Calculated properties

crystal & space group & theory & shortest V–Br bond length [Å] & shortest Na–Br bond length [Å] \\
\hline
NaV2Br8 & C2/m & r²SCAN+U+rVV10 & 2.31 & 2.94 \\